Calculated properties

- monoclinic As2Se3 in P21/c, interstitial As: a hydrogen-like model (on r2SCAN+rVV10's band mass) (remark: a hydrogen-like estimate) defect's donor level by DD-RSH-CAM, below the conduction-band bottom 0.08 eV
- alacranite (As8S9), interstitial Be atom (Be_{i}): the study of a defect in DD-RSH-CAM (with r2SCAN+rVV10's lattice and size correction) defect's donor level by DD-RSH-CAM, below the conduction-band bottom 1.76 eV, defect's deepest level by DD-RSH-CAM, from the nearer band edge 1.18 eV
- rankinite (tricalcium disilicate), substitutional B on the Si site (B_{Si}): the study of a defect in DD-RSH-CAM (with r2SCAN's lattice and size correction) defect's donor level by DD-RSH-CAM, below the conduction-band bottom 5.50 eV, defect's acceptor level by DD-RSH-CAM, above the valence-band top 3.46 eV, defect's deepest level by DD-RSH-CAM, from the nearer band edge 3.46 eV
- As7Ga8P in F-43m, vacancy on the P sublattice (V_{P}): a hydrogen-like model (on r2SCAN's band mass) (remark: a hydrogen-like estimate) defect's donor level by DD-RSH-CAM, below the conduction-band bottom 0.01 eV, defect's deepest level by DD-RSH-CAM, from the nearer band edge 0.01 eV
- BaSiO3 in P212121, Al on Si's site: the study of a defect in DD-RSH-CAM (with r2SCAN's lattice and size correction) defect's donor level by DD-RSH-CAM, below the conduction-band bottom 6.06 eV, defect's acceptor level by DD-RSH-CAM, above the valence-band top 3.08 eV, defect's deepest level by DD-RSH-CAM, from the nearer band edge 3.08 eV
- antifluorite dimagnesium carbide, interstitial Cu atom (Cu_{i}): a hydrogen-like model (on r2SCAN's band mass) (remark: a hydrogen-like estimate) defect's donor level by DD-RSH-CAM, below the conduction-band bottom 0.02 eV, defect's deepest level by DD-RSH-CAM, from the nearer band edge 0.02 eV
- Ag2SSnTe2 in Cmc21, interstitial Cu atom (Cu_{i}): the study of a defect in DD-RSH-CAM (with r2SCAN+rVV10's lattice and size correction) defect's donor level by DD-RSH-CAM, below the conduction-band bottom 0.14 eV, defect's acceptor level by DD-RSH-CAM, above the valence-band top 0.67 eV, defect's deepest level by DD-RSH-CAM, from the nearer band edge 0.14 eV
- zinc-blende GaAs in F-43m, interstitial Ga: a hydrogen-like model (on r2SCAN's band mass) (remark: a hydrogen-like estimate) defect's donor level by DD-RSH-CAM, below the conduction-band bottom 0.01 eV
- Ge2O6Sn in C2/c, antisite Sn on the Ge sublattice (Sn_{Ge}): the study of a defect in DD-RSH-CAM (with r2SCAN's lattice and size correction) defect's donor level by DD-RSH-CAM, below the conduction-band bottom 4.81 eV, defect's deepest level by DD-RSH-CAM, from the nearer band edge 1.84 eV
- Ba2Bi2Ca in Cmc21, Ca self-interstitial (Ca_{i}): a hydrogen-like model (on r2SCAN+rVV10's band mass) (remark: a hydrogen-like estimate) defect's donor level by DD-RSH-CAM, below the conduction-band bottom 0.02 eV, defect's deepest level by DD-RSH-CAM, from the nearer band edge 0.09 eV
- monoclinic bismuth oxide, substitutional Co on the Bi site (Co_{Bi}): the study of a defect in DD-RSH-CAM (with r2SCAN's lattice and size correction) defect's donor level by DD-RSH-CAM, below the conduction-band bottom 3.17 eV, defect's acceptor level by DD-RSH-CAM, above the valence-band top 1.33 eV, defect's deepest level by DD-RSH-CAM, from the nearer band edge 1.33 eV
- As4Ga2SiZn in I-42m, interstitial Mg atom (Mg_{i}): the study of a defect in DD-RSH-CAM (with r2SCAN's lattice and size correction) defect's donor level by DD-RSH-CAM, below the conduction-band bottom 0.18 eV, defect's deepest level by DD-RSH-CAM, from the nearer band edge 0.36 eV